{"compound": "Ge", "space_group": "#227", "system": "Se on Ge's site at the 30° Shockley partial, Burgers vector 1/6⟨112⟩, line along ⟨110⟩, glide plane (111), core structure: glide set, with its core atoms paired along the line, one defect per 16.1 Å of line", "method": "r2SCAN", "distance from Se to its nearest atom (at the core, charge 0) [Å]": 2.48, "Löwdin charge of Se (at the core, charge 0) [e]": -0.04, "distance of its best site from the core's centre (charge 0) [Å]": 1.0, "excess Voronoi volume of its best site in the clean core (charge 0) [%]": 2.3}